## ordered LaPd2Ge1.5Si0.5 in P-4m2, In(Pd) (site 1 of 3), 1-in-16 replacement
optB88-vdW results
average DOS within approximately ±0.4 eV of the Fermi level: 0.467 states/eV per atom

## TaVB4(11-20) in P6/mmm, slab thickness = 6.1 Å
hybrid DFT (HSE06) results
work function Φ: 5.1 eV

## BaPd2SnSb in P4/nmm, neutral v(Sb), 30-atom supercell
DFT (r2SCAN) results
average DOS within approximately ±0.4 eV of the Fermi level: 0.457 states/eV per atom

## Cu2HgSnS4 in I-42m, Ti(Sn), 1-in-4 replacement
DFT (r2SCAN) results
substitution energy: -2.6 eV